* Ag₃AuI₈ (space group #12): r2SCAN+rVV10 EFG V_zz (Au) 3.61 ×10²¹ V/m², EFG asymmetry parameter η at the Au site 0.11, unsigned quadrupole coupling constant (QCC) of Au 47.7 MHz, highest ν_NQR(Au) 23.9 MHz
* Na₄EuSi₂Po₆ (space group #5): r2SCAN+U Curie-Weiss temperature θ_CW -0.34 K
* KH4F5 (space group I41/a), holes: HSE06 + spin-orbit coupling (remark: The holes are so heavy that they may hop rather than move in bands, which the calculation assumes) S (600 K, doping 1e+18 cm⁻³) 962 μV/K, S (600 K, doping 1e+19 cm⁻³) 764 μV/K, S (600 K, doping 1e+20 cm⁻³) 565 μV/K, S (600 K, doping 1e+21 cm⁻³) 367 μV/K
* Sr₆NiZn (space group #38): r2SCAN EFG V_zz (Ni) 2.47 ×10²¹ V/m², EFG asymmetry parameter η at the Ni site 0.67, unsigned quadrupole coupling constant (QCC) of Ni 9.68 MHz, highest ν_NQR(Ni) 5.19 MHz, EFG V_zz (Zn) -6.66 ×10²¹ V/m², EFG asymmetry parameter η at the Zn site 0.45